DFT results

With r2SCAN+U, we obtain for Zn₂MnSiO₄(OH)₂ (space group P2₁/c, No. 14) a bulk modulus B0 of 85 GPa.

With DFT-r2SCAN, we obtain for CsCl-type LaTl (space group Pm3̄m, No. 221) a bulk modulus B0 of 52 GPa.

With DFT-r2SCAN, we obtain for SrCeN2 (space group R-3m) a bulk modulus B0 of 124 GPa.

With r2SCAN+rVV10, we obtain for Sr₂NiCuSb₂ (space group P6̄m2, No. 187) a bulk modulus B0 of 60 GPa.